* wurtzite AlN in P63mc, Sb on N's site, charge -1, spin 1/2, about Cs symmetry, nucleus: Sb with 4 Al at 2.36 to 2.41 Å, part of the defect, 2.41 Å from the atom with the most spin: DD-PBE0 on HSE06 geometries (remark: the sign means little, as η is near 1) quadrupole coupling eQVzz/h of ¹²¹Sb -60.3 MHz